r²SCAN predicts that the (011) surface of LiNdTi2O6 (Pmc21) has a surface energy of 1.03 J/m2.
r²SCAN predicts that the (10-11) surface of MgAl10O16 (R3m) (remark: may be polar) has a surface energy of 1.76 J/m2.
r²SCAN gives the (100) surface of Ca6MgAg2 (Immm) a surface energy of 0.59 J/m2.
r2SCAN+rVV10 predicts that the gamma-Nb$_5$Si$_3$(10$\bar{1}$1) surface has a surface energy of 2.63 J/m2.
r²SCAN gives the cubic Ba$_4$GeAs$_4$(211) surface (P$\bar{4}$3n, #218) a surface energy of 0.67 J/m2.
r²SCAN gives the (103) surface of Pt6Si5 (P21/m) a surface energy of 1.57 J/m2.
r2SCAN+rVV10 predicts that the (31-1) surface of In3SbTe3 (Cm) has a surface energy of 0.42 J/m2.
r²SCAN predicts that the (10-1) surface of BaSr3Hf4O12 (Pm) has a surface energy of 1.27 J/m2.
r²SCAN predicts that the (111) surface of Th (Fm-3m) has a surface energy of 1.11 J/m2.
r²SCAN gives the (112) surface of Cu3AsS4 (I-42m) a surface energy of 0.36 J/m2.
r²SCAN gives the cubic Nb-Re-Au compound Nb$_6$ReAu(321) surface (Pm$\bar{3}$, #200) a surface energy of 2.68 J/m2.
r2SCAN+rVV10 gives the (213) surface of Cu2BeSnTe4 (I-4) (remark: may be polar) a surface energy of 0.56 J/m2.